Calculated properties

When carbon-doped c-BN (F-43m) (C on 1.56% of N sites, 1.3×10²¹ C atoms per cm³) (periodic array of neutral dopants, at the undoped r2SCAN lattice, site symmetry 3m, no spin-orbit coupling) is calculated with TASK on r2SCAN geometries (remark: not checked against measurements; another form is close in energy, and other methods may prefer it), the C character of the CBM is 0.5 % and the conduction band edge spin splitting (minority minus majority) is 0.009 eV.

We ran TASK on r2SCAN geometries on Ga-site-doped GaP (F-43m) with 3.9×10²⁰ C atoms per cm³ (1.56% of that sublattice) (periodic array of neutral dopants, at the undoped r2SCAN lattice, no spin-orbit coupling) (remark: not checked against measurements) and found that its C character of the CBM is 5.6 % and its conduction band edge spin splitting (minority minus majority) is 0.029 eV.